DFT results

Q: What does hybrid DFT (HSE06) give for orthorhombic K2CoO3 in Cmce?
A: The mean atomic volume is 17.3 Å³ per atom.

Q: What does DFT (r2SCAN) give for monoclinic NiB8 in C2/m?
A: The ΔH_f is 0.03 eV per atom.